Calculated properties

CsVO2(NO3)2 (P212121); r2SCAN shifted to the HSE06 gap; threshold energy for direct absorption of 1 per micrometer: 3.19 eV; calculated E_onset − E_g: 0.03 eV; threshold energy for direct absorption of 10 per micrometer: 3.96 eV; α_dir(589 nm): 0.00 per μm; ideal PCE at 0.5 μm absorber thickness (direct transitions only): 1.3 %
Na3GaCr2S6 (C2/m); r2SCAN shifted to the HSE06 gap; threshold energy for direct absorption of 1 per micrometer: 2.99 eV; calculated E_onset − E_g: 0.14 eV; threshold energy for direct absorption of 10 per micrometer: 3.12 eV; α_dir(589 nm): 0.00 per μm; ideal PCE at 0.5 μm absorber thickness (direct transitions only): 4.5 %
tetragonal Cs2O12SrV4 (P4/mmm); r2SCAN shifted to the HSE06 gap; threshold energy for direct absorption of 1 per micrometer: 4.54 eV; calculated E_onset − E_g: 0.31 eV; threshold energy for direct absorption of 10 per micrometer: 4.93 eV; α_dir(589 nm): 0.00 per μm; ideal PCE at 0.5 μm absorber thickness (direct transitions only): 0.0 %
triclinic C18H17N3OS (P-1); r2SCAN+rVV10 shifted to the HSE06 gap; threshold energy for direct absorption of 1 per micrometer: 3.70 eV; calculated E_onset − E_g: 0.08 eV; threshold energy for direct absorption of 10 per micrometer: 3.70 eV; α_dir(589 nm): 0.00 per μm; ideal PCE at 0.5 μm absorber thickness (direct transitions only): 0.6 %
rhombohedral I3S24Sb (R3m); r2SCAN+rVV10 shifted to the HSE06 gap; threshold energy for direct absorption of 1 per micrometer: 3.29 eV; calculated E_onset − E_g: 0.08 eV; threshold energy for direct absorption of 10 per micrometer: 3.74 eV; α_dir(589 nm): 0.00 per μm; ideal PCE at 0.5 μm absorber thickness (direct transitions only): 1.9 %
Rb2LaYSe4 (P2/m); r2SCAN+rVV10 shifted to the HSE06 gap; threshold energy for direct absorption of 1 per micrometer: 3.24 eV; calculated E_onset − E_g: 0.41 eV; threshold energy for direct absorption of 10 per micrometer: 3.47 eV; α_dir(589 nm): 0.00 per μm; ideal PCE at 0.5 μm absorber thickness (direct transitions only): 2.3 %
monoclinic Cl6H2Te (C2/c); r2SCAN+rVV10 shifted to the HSE06 gap; threshold energy for direct absorption of 1 per micrometer: 3.80 eV; calculated E_onset − E_g: 0.00 eV; threshold energy for direct absorption of 10 per micrometer: 3.94 eV; α_dir(589 nm): 0.00 per μm; ideal PCE at 0.5 μm absorber thickness (direct transitions only): 0.3 %
triclinic C10H9BrO5 (P-1); r2SCAN+rVV10 shifted to the HSE06 gap; threshold energy for direct absorption of 1 per micrometer: 3.78 eV; calculated E_onset − E_g: 0.11 eV; threshold energy for direct absorption of 10 per micrometer: 3.88 eV; α_dir(589 nm): 0.00 per μm; ideal PCE at 0.5 μm absorber thickness (direct transitions only): 0.3 %
Zn3MnF8 (Cm); r2SCAN+U shifted to the HSE06 gap; threshold energy for direct absorption of 1 per micrometer: 5.82 eV; calculated E_onset − E_g: 1.39 eV; threshold energy for direct absorption of 10 per micrometer: 7.43 eV; α_dir(589 nm): 0.00 per μm; ideal PCE at 0.5 μm absorber thickness (direct transitions only): 0.0 %
monoclinic CuO6Si2Zn (C2/c); r2SCAN shifted to the HSE06 gap; threshold energy for direct absorption of 1 per micrometer: 4.04 eV; calculated E_onset − E_g: 0.10 eV; threshold energy for direct absorption of 10 per micrometer: 5.26 eV; α_dir(589 nm): 0.00 per μm; ideal PCE at 0.5 μm absorber thickness (direct transitions only): 0.0 %
rhombohedral AgF6FeTl2 (R-3); r2SCAN+U shifted to the HSE06 gap; threshold energy for direct absorption of 1 per micrometer: 3.87 eV; calculated E_onset − E_g: 0.27 eV; threshold energy for direct absorption of 10 per micrometer: 4.68 eV; α_dir(589 nm): 0.00 per μm; ideal PCE at 0.5 μm absorber thickness (direct transitions only): 0.2 %
CsZrPS5 (P-1); r2SCAN+rVV10 shifted to the HSE06 gap; threshold energy for direct absorption of 1 per micrometer: 2.99 eV; calculated E_onset − E_g: 0.27 eV; threshold energy for direct absorption of 10 per micrometer: 3.22 eV; α_dir(589 nm): 0.00 per μm; ideal PCE at 0.5 μm absorber thickness (direct transitions only): 4.7 %
monoclinic AgBr5GaLi (C2/c); r2SCAN+rVV10 shifted to the HSE06 gap; threshold energy for direct absorption of 1 per micrometer: 4.00 eV; calculated E_onset − E_g: 0.12 eV; threshold energy for direct absorption of 10 per micrometer: 4.64 eV; α_dir(589 nm): 0.00 per μm; ideal PCE at 0.5 μm absorber thickness (direct transitions only): 0.1 %
orthorhombic Al10Ge2O19 (Cmc2_1); r2SCAN shifted to the HSE06 gap; threshold energy for direct absorption of 1 per micrometer: 5.47 eV; calculated E_onset − E_g: 1.31 eV; threshold energy for direct absorption of 10 per micrometer: 7.07 eV; α_dir(589 nm): 0.00 per μm; ideal PCE at 0.5 μm absorber thickness (direct transitions only): 0.0 %
monoclinic Ba2Co3F10 (C2/m); r2SCAN+U shifted to the HSE06 gap; threshold energy for direct absorption of 1 per micrometer: 6.19 eV; calculated E_onset − E_g: 1.20 eV; threshold energy for direct absorption of 10 per micrometer: 7.38 eV; α_dir(589 nm): 0.00 per μm; ideal PCE at 0.5 μm absorber thickness (direct transitions only): 0.0 %
Cs4AuH2Cl (P2/m); r2SCAN+rVV10 shifted to the HSE06 gap; threshold energy for direct absorption of 1 per micrometer: 2.95 eV; calculated E_onset − E_g: 0.06 eV; threshold energy for direct absorption of 10 per micrometer: 3.59 eV; α_dir(589 nm): 0.00 per μm; ideal PCE at 0.5 μm absorber thickness (direct transitions only): 5.1 %
orthorhombic Br3Cl4Cs3Pb2 (Immm); r2SCAN+rVV10 shifted to the HSE06 gap; threshold energy for direct absorption of 1 per micrometer: 2.76 eV; calculated E_onset − E_g: 0.00 eV; threshold energy for direct absorption of 10 per micrometer: 3.52 eV; α_dir(589 nm): 0.00 per μm; ideal PCE at 0.5 μm absorber thickness (direct transitions only): 7.5 %
LaBiO3 (Pnma); r2SCAN shifted to the HSE06 gap; threshold energy for direct absorption of 1 per micrometer: 4.28 eV; calculated E_onset − E_g: 0.43 eV; threshold energy for direct absorption of 10 per micrometer: 4.46 eV; α_dir(589 nm): 0.00 per μm; ideal PCE at 0.5 μm absorber thickness (direct transitions only): 0.0 %
orthorhombic AlF6FrMg (Imma); r2SCAN shifted to the HSE06 gap + SOC; threshold energy for direct absorption of 1 per micrometer: 9.02 eV; calculated E_onset − E_g: 0.05 eV; threshold energy for direct absorption of 10 per micrometer: 9.90 eV; α_dir(589 nm): 0.00 per μm; ideal PCE at 0.5 μm absorber thickness (direct transitions only): 0.0 %
monoclinic AtBrCa (C2/m); r2SCAN shifted to the HSE06 gap + SOC; threshold energy for direct absorption of 1 per micrometer: 3.92 eV; calculated E_onset − E_g: 0.25 eV; threshold energy for direct absorption of 10 per micrometer: 4.35 eV; α_dir(589 nm): 0.00 per μm; ideal PCE at 0.5 μm absorber thickness (direct transitions only): 0.1 %
monoclinic Ca2K3NpO6 (C2/m); r2SCAN shifted to the HSE06 gap; threshold energy for direct absorption of 1 per micrometer: 3.44 eV; calculated E_onset − E_g: 0.32 eV; threshold energy for direct absorption of 10 per micrometer: 5.58 eV; α_dir(589 nm): 0.00 per μm; ideal PCE at 0.5 μm absorber thickness (direct transitions only): 0.9 %
orthorhombic Ba2C2F3GdO6 (Pbcn); r2SCAN shifted to the HSE06 gap; threshold energy for direct absorption of 1 per micrometer: 7.34 eV; calculated E_onset − E_g: 0.04 eV; threshold energy for direct absorption of 10 per micrometer: 9.35 eV; α_dir(589 nm): 0.00 per μm; ideal PCE at 0.5 μm absorber thickness (direct transitions only): 0.0 %
monoclinic KNpO4 (P2_1/c); r2SCAN shifted to the HSE06 gap; threshold energy for direct absorption of 1 per micrometer: 3.81 eV; calculated E_onset − E_g: 0.48 eV; threshold energy for direct absorption of 10 per micrometer: 3.97 eV; α_dir(589 nm): 0.00 per μm; ideal PCE at 0.5 μm absorber thickness (direct transitions only): 0.6 %
triclinic CuF6FeFr (P1); r2SCAN+U shifted to the HSE06 gap; threshold energy for direct absorption of 1 per micrometer: 3.86 eV; calculated E_onset − E_g: 0.00 eV; threshold energy for direct absorption of 10 per micrometer: 4.95 eV; α_dir(589 nm): 0.00 per μm; ideal PCE at 0.5 μm absorber thickness (direct transitions only): 0.1 %
La4As2S9 (Pbcn); r2SCAN+rVV10 shifted to the HSE06 gap; threshold energy for direct absorption of 1 per micrometer: 3.10 eV; calculated E_onset − E_g: 0.22 eV; threshold energy for direct absorption of 10 per micrometer: 3.41 eV; α_dir(589 nm): 0.00 per μm; ideal PCE at 0.5 μm absorber thickness (direct transitions only): 3.5 %
orthorhombic Cl2CrCs2I2 (Cmce); r2SCAN+U+rVV10 shifted to the HSE06 gap; threshold energy for direct absorption of 1 per micrometer: 3.33 eV; calculated E_onset − E_g: 0.00 eV; threshold energy for direct absorption of 10 per micrometer: 3.38 eV; α_dir(589 nm): 0.00 per μm; ideal PCE at 0.5 μm absorber thickness (direct transitions only): 2.1 %
rhombohedral Cl6PaRb (R-3m); r2SCAN+rVV10 shifted to the HSE06 gap; threshold energy for direct absorption of 1 per micrometer: 4.23 eV; calculated E_onset − E_g: 0.29 eV; threshold energy for direct absorption of 10 per micrometer: 4.72 eV; α_dir(589 nm): 0.00 per μm; ideal PCE at 0.5 μm absorber thickness (direct transitions only): 0.0 %
rhombohedral Al12Bi2O27Sr6 (R3); r2SCAN shifted to the HSE06 gap + SOC; threshold energy for direct absorption of 1 per micrometer: 4.65 eV; calculated E_onset − E_g: 0.44 eV; threshold energy for direct absorption of 10 per micrometer: 4.77 eV; α_dir(589 nm): 0.00 per μm; ideal PCE at 0.5 μm absorber thickness (direct transitions only): 0.0 %
triclinic C15H16AlN3O (P-1); r2SCAN+rVV10 shifted to the HSE06 gap; threshold energy for direct absorption of 1 per micrometer: 3.09 eV; calculated E_onset − E_g: 0.07 eV; threshold energy for direct absorption of 10 per micrometer: 3.21 eV; α_dir(589 nm): 0.00 per μm; ideal PCE at 0.5 μm absorber thickness (direct transitions only): 3.5 %
tetragonal AlBeGaSe4 (I-4); r2SCAN shifted to the HSE06 gap; threshold energy for direct absorption of 1 per micrometer: 2.88 eV; calculated E_onset − E_g: 0.08 eV; threshold energy for direct absorption of 10 per micrometer: 3.63 eV; α_dir(589 nm): 0.00 per μm; ideal PCE at 0.5 μm absorber thickness (direct transitions only): 5.9 %
rhombohedral La2O6SnZn (R-3); r2SCAN shifted to the HSE06 gap; threshold energy for direct absorption of 1 per micrometer: 5.45 eV; calculated E_onset − E_g: 0.64 eV; threshold energy for direct absorption of 10 per micrometer: 5.83 eV; α_dir(589 nm): 0.00 per μm; ideal PCE at 0.5 μm absorber thickness (direct transitions only): 0.0 %
monoclinic C16H8O8Th (C2/c); r2SCAN+rVV10 shifted to the HSE06 gap; threshold energy for direct absorption of 1 per micrometer: 4.07 eV; calculated E_onset − E_g: 0.20 eV; threshold energy for direct absorption of 10 per micrometer: 4.25 eV; α_dir(589 nm): 0.00 per μm; ideal PCE at 0.5 μm absorber thickness (direct transitions only): 0.0 %